1. Zr₃Fe₂Si₃ (space group Cmcm), Sn-on-Si substitution (next to 2 Fe and 7 Zr), substitution level 1/18: PET-MAD-S 1.6 (machine-learned potential) substitution energy 1.2 eV
2. Au₄GeSb₃ (space group Pm-3m), Ni-on-Au substitution (next to 6 Sb), substitution level 1/16: hybrid DFT (HSE06) (remark: doubtful) substitution energy -0.5 eV
3. CaPd₃Au₂ (space group P6/mmm), La-on-Ca substitution, substitution level 1/6: DFT (PBEsol) substitution energy -1.1 eV
4. BaSb₂P (space group C2/m), Rb-on-Ba substitution, substitution level 1/8: hybrid DFT (HSE06) (remark: doubtful: it includes the strain energy of another functional's geometry) substitution energy 2.1 eV
5. BaYAgTe3 (space group Cmcm), Bi substituting for Te (3-fold site), 1 in 18: TM (remark: doubtful: it includes the strain energy of another functional's geometry) substitution energy 2.2 eV
6. Pd8AuSn6 (space group R-3), Pt substituting for Pd (12-fold site), 1 in 16: DFT (PBEsol) substitution energy 0.3 eV
7. C-type Y₂O₃, Sn-on-Y substitution (site 1 of 2), substitution level 1/16: DFT (r2SCAN) substitution energy 7.0 eV
8. IrSbTe (space group P2₁3), Pb-on-Sb substitution, substitution level 1/8: DFT (r2SCAN) substitution energy 1.3 eV